Yb4SiSe3 (I4/mmm) by GGA-PBEsol (remark: doubtful) => density of states within about 0.2 eV of the Fermi level 3.685 states/eV per atom
HfV8Mo2W (P3m1), at a pressure of 10 GPa by r2SCAN meta-GGA => density of states within about 0.4 eV of the Fermi level 0.674 states/eV per atom
Ba2SrI6 (P-62m) by SevenNet-l3i5 (machine-learned potential) => bulk modulus 23 GPa
ordered Mg0.5Hg0.5S0.75Se0.25 (R3m) by r2SCAN meta-GGA => theoretical smallest direct gap 0.632 eV
Rb2Sc2Bi2S (I4/mmm) by r²SCAN-L => density of states within about 0.2 eV of the Fermi level 0.213 states/eV per atom
MgCoIr2B (P4/mmm) by PET-OMat-S (machine-learned potential) => formation energy -0.24 eV per atom
Pd7Cd (Fm-3m), +2.4% biaxial strain in (110), no Poisson relaxation by r2SCAN meta-GGA => mean distance to the nearest neighbour 2.790 Å, shortest distance from Cd to its first shell of neighbours 2.790 Å, longest distance from Cd to its first shell of neighbours 2.857 Å
LiZnSeH (R-3m) by DFT-LDA (remark: doubtful: it relaxed to a cell whose proportions differ from the given one's by over 8%) => theoretical band gap 1.89 eV
K2Mg2SbBi (P4mm) by rSCAN => theoretical smallest direct gap 1.347 eV
MgCePt2P2 (P-3m1) by HSE06 hybrid DFT => density of states within about 0.2 eV of the Fermi level 0.215 states/eV per atom
HfTiAsB (P63mc), with the lattice vectors of HfTiAsP by r2SCAN meta-GGA => density of states within about 0.2 eV of the Fermi level 0.360 states/eV per atom, shear modulus (Hill average) 69.31 GPa, Young's modulus (Hill average) 166.3 GPa, elastic constant C11 156.8 GPa, elastic constant C12 42.54 GPa, elastic constant C13 60.14 GPa
Ti2CoPd2Si4 (P-3m1), -0.8% uniaxial strain along [11-20] by r2SCAN meta-GGA => lattice constant a 4.029 Å, lattice constant c 9.908 Å, density 5.756 g/cm³, mean distance to the nearest neighbour 2.411 Å, shortest distance from Ti to its first shell of neighbours 2.346 Å, longest distance from Ti to its first shell of neighbours 2.520 Å
Pd2AuCuSn4 (P-3m1) by LAK (remark: doubtful: it includes the strain energy of another functional's geometry) => formation energy -0.12 eV per atom
SnVMoS6 (P3m1), at 1 GPa by r²SCAN+rVV10 => density of states within about 0.2 eV of the Fermi level 0.285 states/eV per atom, spin polarisation near the Fermi level 52.61 %, largest spin moment on one atom 1.282 μB
Fe3Co3Cu4 (P3m1) by MACE-MPA-0 (machine-learned potential) => lowest optical phonon at the zone centre (negative if imaginary) 29.78 cm⁻¹
Ti4RuAu (P4/mmm), +1.2% uniaxial strain along [001] by r2SCAN meta-GGA => mean transverse strain -0.392 %
Fe3CoNi8 (Cmmm), +1.5% biaxial strain in the (001) plane by MEAM (force field) => energy relative to the unstrained cell 4.564 meV/atom, mean in-plane stress, positive in tension 4.240 GPa
Ga2AlTe4 (P1) by PET-OMat-S (machine-learned potential) => bulk modulus 23 GPa
Cu2ZnSnS2Se2 (C2) by r2SCAN meta-GGA => volume 21.4 Å³ per atom
SnPb2STe2 (C2/m), ordered Immm structure by PET-OMat-S (machine-learned potential) => volume 32.0 Å³ per atom
ordered ZnSe0.25Te0.5S0.25 (Cm), under uniaxial strain of -0.8% in the [001] direction by HSE06 hybrid DFT => mean electron effective mass 0.16 electron masses
TaW4 (I4/m) by GGA-PBEsol => volume 16.0 Å³ per atom
RuCo3Ni4Ge4 (P3m1) by mBEEF => net magnetic moment 0.31 μB per atom
ordered SnS0.75Se0.25Te (P3m1) by rev-vdW-DF2 (remark: doubtful) => density of states within about 0.4 eV of the Fermi level 0.561 states/eV per atom
YTiH6 (Fm-3m) by SCAN+rVV10 (remark: doubtful: it includes the strain energy of another functional's geometry) => formation energy -0.10 eV per atom
AgSnGe2Te4 (P2/m), +1.5% uniaxial strain along [010] by TM => density of states within about 0.2 eV of the Fermi level 0.462 states/eV per atom
Gd3In3Si (Imm2) by PET-OMat-S (machine-learned potential) => shear modulus (Hill average) 26.54 GPa, Young's modulus (Hill average) 68.34 GPa, Poisson's ratio (Hill average) 0.287, longitudinal speed of sound in a polycrystal 3.442 km/s, transverse speed of sound in a polycrystal 1.880 km/s, elastic Debye temperature 208.9 K
LuOs2Ge2 (I4/mmm) by GGA-PBEsol => density 13.55 g/cm³, mean distance to the nearest neighbour 2.584 Å, lattice constant a 4.183 Å, lattice constant c 9.814 Å, mean distance from the Lu site to its 16 nearest neighbours 3.211 Å
Na2LiFeH6 (Fm-3m) by RPA@PBEsol (remark: doubtful: it includes the strain energy of another functional's geometry) => formation energy -0.20 eV per atom
Ni3Te4 (C2/m) by DFT-LDA => density of states within about 0.2 eV of the Fermi level 0.583 states/eV per atom
W2Re2Se5Te3 (P3m1) by TM => density of states within about 0.4 eV of the Fermi level 0.446 states/eV per atom, spin polarisation near the Fermi level 10.96 %, largest spin moment on one atom 0.620 μB
C14 TiCr2 (P63/mmc), -2.25% biaxial strain in the (10-10) plane, other dimensions held by r²SCAN-L => density of states within about 0.4 eV of the Fermi level 0.725 states/eV per atom